DFT results

compound & space group & system & method & remark & result & measured \\
\hline
CoIn8 & P-62m & - & r2SCAN & - & density 7.69 g/cc; E_coh 2.62 eV/atom; electronic density of states at the Fermi level N(EF) 0.39 per eV per atom & - \\
Sr3(BO3)2 & Pnnm & temperature: 300 & r2SCAN & - & c-axis lattice thermal conductivity at 300 K from the Boltzmann transport equation with r2SCAN 3.15 W/(m·K) & - \\
L12 CoNi3 & Pm-3m & - & r2SCAN & - & density 9.16 g/cc; energy relative to competing phases 29 meV/atom; E_coh 4.66 eV/atom; electronic density of states at the Fermi level N(EF) 1.27 per eV per atom & - \\
B20 PtGa & - & - & r2SCAN & - & density 14.78 g/cc; energy relative to competing phases 32 meV/atom; E_coh 4.94 eV/atom; electronic density of states at the Fermi level N(EF) 0.21 per eV per atom & - \\
LaF3 & P63/mmc & - & r2SCAN & - & shear modulus μ 35 GPa; Young's modulus of elasticity 96 GPa & LaF3 (P-3c1): shear modulus 46 GPa, Young's modulus 120 GPa \\
SrTe3O8 & P42/m & - & evGW0 & - & calculated band-gap energy 4.6 eV & - \\
Hf6CN2 & P-31m & - & r2SCAN & - & density 12.98 g/cc; energy relative to competing phases 19 meV/atom; E_coh 7.31 eV/atom; electronic density of states at the Fermi level N(EF) 0.81 per eV per atom & - \\
Mn3Ru13 & Amm2 & - & r2SCAN & - & max. atomic moment 3.43 μB; magnetization 0.08 T; magnitude of the spin polarisation P at the Fermi energy 0.00 %; min(E_non-FM) − EFM -138 meV per magnetic atom & - \\
AgHg2GaSe4 & I-42m & - & QSGW with the vertex & - & vertex-corrected QSGW band gap 0.76 eV; smallest direct gap in vertex-corrected quasiparticle self-consistent GW 0.76 eV & - \\
Rb3Au3Sb2 & R-3m & - & r2SCAN & - & magnetic moment per atom 0.0 μB/atom & - \\
cubic boron arsenide & F-43m & - & HSE06 & - & calculated min. direct gap 4.11 eV & smallest direct gap 4.12 eV (298 K, ellipsometry) \\
PdCu5Al2 & Pbam & - & r2SCAN & - & ΔHf -0.3 eV/atom & - \\
Sr4Ta2O9 & P-3c1 & - & r2SCAN, harmonic & - & r2SCAN frequency of the lowest optical mode at Γ (negative values denote imaginary frequencies) 52 cm⁻¹; highest q = 0 phonon frequency from the analytic part of the r2SCAN dynamical matrix 758 cm⁻¹; lowest r2SCAN phonon frequency at zone-boundary points q = G/2 (negative if imaginary) 16 cm⁻¹; max. imag. phonon freq. (r2SCAN, listed as negative, 0 if none) 0 cm⁻¹; maximum phonon wavenumber at the r2SCAN level 758 cm⁻¹; phonon DOS centroid (r2SCAN) 311 cm⁻¹ & - \\
orthorhombic holmium aluminate & - & - & r2SCAN & - & r2SCAN phonon thermal conductivity in the a direction at 300 K from Boltzmann transport theory 10.00 W/(m·K); component of the lattice thermal conductivity tensor along b at 300 K (DFT-r2SCAN, BTE) 12.60 W/(m·K); c-axis lattice thermal conductivity at 300 K from the Boltzmann transport equation with r2SCAN 11.98 W/(m·K); phonon mean free path at which the normalized cumulative κL reaches 0.5 (BTE with r2SCAN, T = 300 K) 90.6 nm; directionally averaged lattice thermal conductivity κl at 300 K for a monoisotopic composition (Peierls–Boltzmann equation, r2SCAN) 11.56 W/(m·K); four-phonon contribution to the total scattering rate of heat-carrying phonons at 300 K (BTE, r2SCAN) 4.7 % & - \\
Sc4C2S & R-3m & - & r2SCAN & the magnetic order is undecided & magnetic moment per atom 0.1 μB/atom & - \\
Ba2GeSe2S2 & Ama2 & carriers: holes & HSE06 & - & mh* in the lightest direction (HSE06) 0.64 m_e; mh* in the heaviest direction (HSE06) 1.87 m_e; assured hole density-of-states effective mass (HSE06) 0.95 m_e; valence-band Nv*K* at the HSE06 level 0.9; assured HSE06 complexity factor for holes 0.9; minimum vertical separation between the two highest valence bands near the VBM (HSE06) 0.02 eV & - \\
Zr3PbO & Cmcm & - & r2SCAN & - & electrical resistivity due to phonon scattering at 300 K in the direction of highest conductivity, calculated with r²SCAN 107.42 μΩ·cm; resistivity anisotropy ρ_max/ρ_min (r2SCAN) 2.13; Ziman resistivity ρe-ph at T = 77 K (r²SCAN) 22.73 μΩ·cm; temperature coefficient of the phonon-limited resistivity at 300 K in r2SCAN 0.362 % per K; Drude relaxation time at 300 K (r2SCAN) 3.9 fs; plasma energy ħω_p (r2SCAN) 3.08 eV & - \\
Bi2Se3 & R-3m & (0001) surface & r2SCAN+rVV10 & - & surface energy 0.1 J/m² & - \\
bismuth disulfide (BiS2) & C2/m & - & HSE06+D3 & - & calculated min. direct gap 1.85 eV; density 6.73 g/cc; energy relative to competing phases 3 meV/atom & - \\
Tc2Al & I4/mmm & - & r2SCAN & - & r2SCAN electron-phonon resistivity at 300 K in the lowest-resistivity direction, including any SOC correction 12.27 μΩ·cm & - \\
BaNi2(AsO4)2 & R-3 & - & HSE06 & without scattering by spins & κph(300 K) along a from HSE06 Boltzmann transport calculations 2.77 W/(m·K); lattice thermal conductivity κb at 300 K from HSE06 BTE calculations 2.77 W/(m·K); lattice thermal cond. κ_latt ∥ c (T = 300 K, HSE06, Boltzmann eq.) 1.21 W/(m·K); average isotopically pure lattice thermal conductivity at 300 K (BTE, HSE06) 2.26 W/(m·K); highest principal lattice thermal conductivity at 300 K from the Peierls–Boltzmann equation with the HSE06 hybrid functional 2.77 W/(m·K) & - \\
chromium dioxide (CrO2) & Pnma & - & Boltzmann equation in r2SCAN+U & without scattering by electrons or spins & κL,max/κL,min (r2SCAN+U, 300 K) 2.96; lowest directional κL at 300 K (r²SCAN+U) 13.75 W/(m·K); directionally averaged κL at 300 K (BTE, r2SCAN+U) 24.04 W/(m·K) & - \\
Na2ZrS3 & C2/m & - & r2SCAN's bands fitted to HSE06's (with spin-orbit coupling) & - & Eg of the adopted band structure in HSE06 with spin-orbit interaction 2.65 eV & - \\
Pr4Re6O19 & I23 & - & Meep, on r2SCAN & - & polarization extinction ratio (PER) of the wire grid at 365 nm 3.8 dB; transmission of the wire grid at 365 nm 90 % & - \\